formula	space group	case	functional	result	experiment
Cd4Te3Se	P-43m	-	DFT (LDA)	Debye temperature from elastic constants 169.2 K	-
beta-TaNO	P21/c	(010) surface, 7.6 Å film	HSE06@PBE	computed energy gap 1.80 eV	bulk TaNO (P21/c): band gap 2.5 eV